Computed values

[SevenNet-l3i5+D3(BJ) (machine-learned potential)] ordered GaSe0.5S0.5 in R3m, uniaxial [1-100] strain of -1%: minimum optical phonon frequency ω_min at the Γ point (imaginary modes negative) = 13.79 cm⁻¹
[PBEsol] CdMg2Se2Te2Zn in Pmm2: minimum optical phonon frequency ω_min at the Γ point (imaginary modes negative) = 38.17 cm⁻¹
[PBEsol] GdTeF in P4/nmm: minimum optical phonon frequency ω_min at the Γ point (imaginary modes negative) = 71.35 cm⁻¹
[PET-MAD-S 1.6 (machine-learned potential)] Zr4Hf4SiGe3 in I4mm: minimum optical phonon frequency ω_min at the Γ point (imaginary modes negative) = 60.36 cm⁻¹
[PBEsol] HfIn6Mg2Zr3 in I4mm, at 3 GPa: minimum optical phonon frequency ω_min at the Γ point (imaginary modes negative) = 51.78 cm⁻¹
[r2SCAN] AgCu3Nb6 in Amm2, (010) in-plane biaxial strain of -1.5%: minimum optical phonon frequency ω_min at the Γ point (imaginary modes negative) = 52.03 cm⁻¹
[HSE06] SnSi3 in Pmmn, on the lattice of GeSi3 (remark: doubtful): minimum optical phonon frequency ω_min at the Γ point (imaginary modes negative) = 56.43 cm⁻¹
[PET-OMat-S (machine-learned potential)] CGeY2 in R-3m: minimum optical phonon frequency ω_min at the Γ point (imaginary modes negative) = 93.62 cm⁻¹
[PBEsol] BeTe (beryllium telluride) in P4_2/mnm: minimum optical phonon frequency ω_min at the Γ point (imaginary modes negative) = 21.21 cm⁻¹, Tr(κ_L)/3 at 300 K = 26.00 W/m·K, lattice thermal conductivity perpendicular to the c axis at 300 K = 20.39 W/m·K, κ_ph ∥ c at 300 K = 37.22 W/m·K, κ_l,avg (300 K, no isotope scattering) = 31.06 W/m·K
[PBEsol] CdPd7 in Fm-3m, uniaxial [110] strain of -2.4%: minimum optical phonon frequency ω_min at the Γ point (imaginary modes negative) = 91.89 cm⁻¹
[SOGGA] CuIn2SbSe2 in I-4m2: minimum optical phonon frequency ω_min at the Γ point (imaginary modes negative) = 31.44 cm⁻¹
[MACE-MPA-0 (machine-learned potential)] AlAs2In3Sb2 in R3m, (0001) in-plane biaxial strain of +1.2%: minimum optical phonon frequency ω_min at the Γ point (imaginary modes negative) = 31.01 cm⁻¹
[PET-OMAD-S+D3(BJ) (machine-learned potential)] Ga2Mg2S5 in P-3m1: minimum optical phonon frequency ω_min at the Γ point (imaginary modes negative) = 41.94 cm⁻¹
[r2SCAN] NiSn in P2_13: minimum optical phonon frequency ω_min at the Γ point (imaginary modes negative) = 68.63 cm⁻¹
[HSE12s] monoclinic indium tantalate, (001) in-plane biaxial strain of -0.5%: minimum optical phonon frequency ω_min at the Γ point (imaginary modes negative) = 114.9 cm⁻¹
[r2SCAN] Ba3O2Te in P-3m1 (remark: doubtful: two programs disagree under PBEsol): minimum optical phonon frequency ω_min at the Γ point (imaginary modes negative) = 33.06 cm⁻¹